LAK on r²SCAN geometries gives GaN (P63mc) with Zr on 1.39% of the Ga sites (6.1×10²⁰ cm⁻³) (periodic array of neutral dopants, at the undoped r2SCAN lattice, no spin-orbit coupling) (remark: not checked against measurements) a first moment of the second-lowest Zr d-derived conduction-band level, measured from the VBM of 4.86 eV, a second-lowest Zr d conduction-band level bottom above the VBM of 4.64 eV, a top of the second-lowest Zr d-derived conduction-band level, measured from the valence band maximum of 5.09 eV, a filling of the second-lowest Zr d level in the conduction band of 0.0 % and a Zr projection of the second-lowest Zr d-like band in the CB of 35 %.